Calculated properties

With HSE, we obtain for F substituting for O (next to 2 Nb and 1 V) in VNbO4 [P2/c] (1 in 16) a lattice parameter a of 4.661 Å, a unit cell dimension b of 5.639 Å, a c-axis lattice parameter of 5.030 Å, a ⟨d$_{NN}$⟩ (dopant site, 3-fold coordination) of 2.164 Å and a relative change in mean atomic volume of 1.854 %.